Computed values

Cd8Te7Se (F-43m, no. 216)
functional: derived from G0W0 from HSE06
Eg(G0W0) − Eg(HSE06): 0.36 eV

Cu3SF (P31c)
functional: r2SCAN+rVV10
computed energy band gap: 0.65 eV

InRhTiO5 (P2_1/c, no. 14)
functional: DFT-r2SCAN
E_form: -2.08 eV per atom

SrZnSb3 (P21/m)
functional: DFT-r2SCAN
E_form: -0.48 eV per atom

LiGeTe2 (P-1, no. 2)
functional: r2SCAN+rVV10
G-modulus: 14 GPa
Young modulus: 34 GPa

HfZr2N4 (Pnma, no. 62)
functional: DFT-r2SCAN
cell volume per atom: 12.3 Å³ per atom

Cr2VO6 (Cm, no. 8)
functional: r2SCAN+U
maximum on-site magnetic moment: 2.14 Bohr magnetons
saturation magnetisation μ_0M_s: 0.67 T
abs(P(EF)): 100 %
energy gain of the FM state over the most stable alternative spin configuration: 8.4 meV per magnetic atom

CaPd2O2(SeO4) (P-1, no. 2)
functional: DFT-r2SCAN
E_form: -1.26 eV per atom

Ca2PdZrO6 (P2_1, no. 4)
functional: DFT-r2SCAN
magnetic moment per atom: 0.00 μB/atom

CuHgF7 (C2/c, no. 15)
functional: DFT-r2SCAN
E_form: -1.24 eV per atom

Tl2S (P-3m1, no. 164)
functional: r2SCAN+rVV10
E_form: -0.40 eV per atom
expt.: Tl2S (R-3): formation enthalpy -97.1 kJ/mol (298 K)

NbAuSn2 (P3_1, no. 144)
functional: the learned potential PET-MAD, at its own relaxed structure and not DFT's
V0 (MLIP-relaxed structure): 21.19 Å³ per atom
E_f (MLIP energies, MLIP-relaxed geometries): -0.150 eV per atom
energy relative to competing phases from a machine-learning potential at its own optimized geometries: -4 meV atom⁻¹